Simulation summary

1. polar orthorhombic Hf0.5Zr0.5O2 with Ce substituting for 6.25% of the cations, coherently strained (111) film, 0% biaxial, disorder represented by one Hf15Zr15Ce2O64 quasirandom cell, single ferroelectric domain, 1-axis long, 3-axis parallel to the fluorite-referenced polarization: PBEsol (remark: not checked against measurements) piezoelectric modulus d33,f of a laterally clamped film along the surface normal -2.49 pm/V
2. amorphous Ga-Zn oxide (Ga:Zn = 1:2), Zn atom (neighbours O at 1.94, 1.99, 2.02 and 2.07 Å; nearest metal Ga at 3.00 Å; 3.81 Å from the defect) at interstitial H (charge 0; as H on metal; nearest metals Zn at 1.7 Å, Zn at 1.9 Å, Ga at 2.9 Å, Zn at 3.6 Å and Ga at 3.7 Å): r2SCAN (remark: a learned potential made the glass; the structure isn't a minimum in HSE06; this form is never the stable one in HSE06) s-orbital spin population in the atom's PAW sphere -0.001 electrons, l = 1 projected spin population in the atom's PAW augmentation sphere 0.000 electrons, d spin density integrated over the atom's PAW sphere 0.004 electrons
3. gas-phase ion-pair formation e⁻ + C6H5Cl → Ph⁺ + Cl⁻ + e⁻, parent molecule: chlorobenzene: CCSD(T)//ωB97X-D3(BJ) (remark: not checked against measurements) thermochemical onset at 0 K 8.83 eV
4. antipolar orthorhombic Pbca Hf0.5Zr0.5O2 with an erbium cation fraction of 12.5% and a compensating oxygen-vacancy concentration of 3.12% of O sites, stress-free, Hf14Zr14Er4O62 SQS supercell, one configuration: LDA (remark: not checked against measurements) total energy relative to the ferroelectric orthorhombic phase (Pca21) -0.1 meV per formula unit
5. amorphous In-Ga-Zn oxide (In:Ga:Zn = 4:2:3), In atom (bonded to 5 O; 2.97 Å from the defect) at an O vacancy (charge +2; the missing O was bonded to 1 In, 1 Ga and 1 Zn; nearest metals Zn at 2.1 Å, Ga at 2.4 Å, In at 2.5 Å, In at 3.0 Å and Zn at 3.0 Å): LAK on r2SCAN geometries (remark: such values missed their lab check, which had only other elements; a learned potential made the glass; the sign means little, as η is near 1) ¹¹⁵In C_Q 273 MHz
6. protonolysis reaction ZrCl4(g) + H2O2(g) → Zr(OOH)Cl3(g) + HCl(g): ωB97M-V//ωB97X-D3(BJ) Eckart-barrier tunneling enhancement factor at the highest saddle point at 100 °C 1, Eckart-barrier tunneling enhancement factor at the highest saddle point at 200 °C 1, Eckart-barrier tunneling enhancement factor at the highest saddle point at 300 °C 1, Eckart-barrier tunneling enhancement factor at the highest saddle point at 400 °C 1
7. reaction Al(EtCp)Cl* → Al(EtCp)* + Cl* on Al/Ni-terminated NiAl(110): rev-vdW-DF2 r(Al···Cl) of the scissile bond in the transition structure 2.95 Å, rigid-slab imaginary frequency at the first-order saddle point, given as a positive number 36 cm^-1, net Bader charge of the adsorbate at the transition state 0.04 e, ZPE correction to the forward barrier 0.01 eV
8. a-InGaZnO (In:Ga:Zn = 4:1:1), Zn atom (bonded to 4 O; to 3 O without the defect; 3.58 Å from the defect) at interstitial H (charge -1; as H on metal; nearest metals In at 1.8 Å, In at 1.9 Å, Zn at 3.1 Å, In at 3.3 Å and Ga at 3.3 Å): r2SCAN (remark: not checked against measurements; a learned potential made the glass; usually not the lowest form at this charge; without the cell's charged background, about 0.2 eV higher per unit of positive charge; with the core hole its sign may differ) Zn 1s BE shift (initial state only) vs. mean Zn BE of the defect-free film -0.63 eV, ΔEB(Zn 1s, initial state) with respect to the same site in the defect-free cell -1.36 eV
9. hafnium monocarbide [Fm-3m, no. 225], vacancy-mediated Cu diffusion, occupying the C lattice site, associated with a missing C atom: r2SCAN magnetic moment of Cu in the lowest-energy state 0.0 Bohr magnetons, defect-induced volume change upon relaxation, lowest-energy state 10.5 Å3, nearest copper-hafnium separation in the lowest-energy state 2.50 Å
10. gas-phase reaction ZrCl3(acac) → ZrCl2(acac) + Cl, acac: acetylacetonato: ωB97M(2)//PBE0-D3(BJ) (remark: not checked against measurements) bond dissociation enthalpy (BDE) at 298 K 414.5 kJ mol⁻¹
11. surface-bound MoF5 on (001)-oriented, Mo/N-terminated beta-phase Mo2N: RPBE//rev-vdW-DF2 (remark: the same calculation in rev-vdW-DF2 missed its lab check) binding energy to the surface (negative if bound) -3.96 eV, E_form (ref. Mo(s), HF(g), H2(g)) -4.63 eV
12. pristine Ru(0001), AlCl3 adsorbed, slab cell with a surface area of 1.01 nm²: r2SCAN+rVV10 adsorption energy of the intact molecule, negative when bound -2.65 eV